Computed values

compound & space group & functional & result \\
\hline
Sr$_{2}$Cu$_{4}$GeP$_{3}$ & P-4m2, #115 & DFT (r2SCAN) & shear modulus 39.7 GPa; universal anisotropy index A^U 0.08 \\
MgCoMn$_{3}$O$_{8}$ & Cm, #8 & r2SCAN+U & shear modulus 61.3 GPa; tensile modulus 160 GPa; Poisson ratio (ν) 0.30; crystallographic density D$_{x}$ 4.44 g cm⁻³; bulk modulus −V(∂P/∂V) 135 GPa; universal anisotropy index A^U 0.81 \\
Hf4VN4 & I4/m & DFT (r2SCAN) & shear modulus 118 GPa; tensile modulus 298 GPa; universal anisotropy index A^U 0.19 \\
ScCr$_{2}$HfS$_{6}$ & R3, #146 & DFT (r2SCAN) & shear modulus 18.3 GPa; tensile modulus 51.4 GPa; universal anisotropy index A^U 4.2 \\
CoP$_{2}$O$_{7}$ & P2$_{1}$, #4 & r2SCAN+U & shear modulus 52.3 GPa; tensile modulus 129 GPa; Poisson ratio (ν) 0.24; crystallographic density D$_{x}$ 3.36 g cm⁻³; bulk modulus −V(∂P/∂V) 76.1 GPa \\
Ca2In9Ga & P4/mmm & DFT (r2SCAN) & shear modulus 9.0 GPa; tensile modulus 25.3 GPa; Poisson ratio (ν) 0.40; universal anisotropy index A^U 1.7 \\
LaCo2Ge & P63/mmc & DFT (r2SCAN) & shear modulus 34.9 GPa; tensile modulus 93.0 GPa \\
Sr2YPd4Sn3 & P-4m2 & DFT (r2SCAN) & shear modulus 16.3 GPa; tensile modulus 45.7 GPa; universal anisotropy index A^U 2.1 \\
Fe$_{6}$Al$_{5}$Ge & P2/m, #10 & DFT (r2SCAN) & shear modulus 85.9 GPa; tensile modulus 214 GPa; Poisson ratio (ν) 0.24; bulk modulus −V(∂P/∂V) 137 GPa; universal anisotropy index A^U 0.42 \\
Mo$_{2}$NiIr & Pmm2, #25 & DFT (r2SCAN) & shear modulus 136 GPa; tensile modulus 353 GPa; Poisson ratio (ν) 0.30; crystallographic density D$_{x}$ 13.2 g cm⁻³; bulk modulus −V(∂P/∂V) 292 GPa; universal anisotropy index A^U 0.29 \\
Y$_{2}$Ti$_{2}$Ge$_{2}$N & I4/mmm, #139 & DFT (r2SCAN) & shear modulus 72.2 GPa; tensile modulus 178 GPa; Poisson ratio (ν) 0.23; universal anisotropy index A^U 0.24 \\
SrPd2GeSb & P4/nmm & DFT (r2SCAN) & shear modulus 24.3 GPa; universal anisotropy index A^U 0.63 \\
HfRuRhSn & I-4m2, #119 & DFT (r2SCAN) & shear modulus 97.9 GPa; tensile modulus 253 GPa; Poisson ratio (ν) 0.29; crystallographic density D$_{x}$ 12.5 g cm⁻³; bulk modulus −V(∂P/∂V) 206 GPa; universal anisotropy index A^U 0.24 \\
Ba$_{2}$ScSnO$_{6}$ & Fm-3m, #225 & DFT (r2SCAN) & shear modulus 62.3 GPa; tensile modulus 163 GPa; universal anisotropy index A^U 0.32 \\
LaNiZnSn2 & P4/nmm & DFT (r2SCAN) & shear modulus 24.3 GPa; tensile modulus 66.6 GPa; Poisson ratio (ν) 0.37; universal anisotropy index A^U 1.8 \\
Cs$_{2}$Na(CO$_{3}$)$_{2}$ & R-3m, #166 & DFT (r2SCAN) & shear modulus 7.6 GPa; tensile modulus 20.9 GPa; Poisson ratio (ν) 0.37; bulk modulus −V(∂P/∂V) 22.6 GPa; universal anisotropy index A^U 1.8; bulk modulus divided by modulus of rigidity 3.43 \\
Fe$_{3}$RhO & Pm-3m, #221 & DFT (r2SCAN) & shear modulus 10.0 GPa; tensile modulus 29.4 GPa; universal anisotropy index A^U 0.94 \\
MgAg$_{4}$Ga$_{4}$ & C2/m, #12 & DFT (r2SCAN) & shear modulus 13.6 GPa; tensile modulus 38.3 GPa; Poisson ratio (ν) 0.41; universal anisotropy index A^U 1.4 \\